Calculated properties

At the r2SCAN+rVV10 level, the band of the Si-O stretch of O bonded to Hf and Si (mixed with the Hf-O stretch of O bonded to Hf and Si; one mode per cell) at the reacting site before the step O-Hf(NEtMe)(OH)2* + H2O → O-Hf(OH)3* + HNEtMe (earlier: Hf(NEtMe)4 binds at O-H and loses NEtMe as HNEtMe, then H2O replaces the grafted group's NEtMe with OH, releasing HNEtMe (twice)) on α-cristobalite SiO2(101) with a single-silanol density of 4.9 nm⁻² (1.6 nm² per periodic cell) (remark: not checked against measurements) shows an out-of-plane IR intensity per cell of 320 km/mol.